gaseous SbMeCl2 by PBE0-D3(BJ) -> interatomic distance between the central antimony atom and the carbon atom of the ligand 2.136 Å, interatomic distance between the central antimony atom and the chlorine atom of the ligand 2.351 Å, IAO partial charge of the central Sb atom 0.98 e, Bader partial charge on the Sb centre 1.43 e
gaseous SbMe2(OiPr) by PBE0-D3(BJ) -> interatomic distance between the central antimony atom and the carbon atom of the ligand 2.149 Å, interatomic distance between the central antimony atom and the oxygen atom of the ligand 1.979 Å, IAO partial charge of the central Sb atom 0.98 e, Bader partial charge on the Sb centre 1.35 e